Computed values

[r2SCAN+rVV10] CuIn4SbF20(001) surface (space group P-1): semilocal electron affinity = 9.52 eV, semilocal ionisation energy = 11.11 eV
[r2SCAN+rVV10] BaBPO5 (barium borophosphate) (space group P3221), (10-10)-oriented surface: semilocal electron affinity = 0.80 eV, semilocal ionisation energy = 7.19 eV
[r2SCAN+rVV10] ordered GeTe0.5Se0.5(10-14) surface (space group R-3m) (remark: the crystal distorts in a learned potential): semilocal electron affinity = 3.87 eV, semilocal ionisation energy = 4.07 eV
[r2SCAN+rVV10] HfGe2O6(100) surface (space group C2/c) (remark: about 0.7 eV less on a face of like energy): semilocal electron affinity = 3.66 eV, semilocal ionisation energy = 8.31 eV
[r2SCAN+rVV10] Cs6As2Se7 (space group P21/m), (010) surface: semilocal electron affinity = 2.01 eV, semilocal ionisation energy = 3.32 eV
[r2SCAN+rVV10] PdGaF7 (space group C2/c), (010) surface: semilocal electron affinity = 9.24 eV, semilocal ionisation energy = 9.96 eV
[r2SCAN+rVV10] LaAcN2(010) surface (space group Pmm2): semilocal electron affinity = 1.84 eV, semilocal ionisation energy = 2.44 eV